DFT results

compound; space group; functional; near-Fermi-level density of states (DOS, window half-width ≈ 0.2 eV) [states/eV per atom]
trigonal ordered TiS1.5Te0.5; P3m1; PBE+D3(BJ); 0.639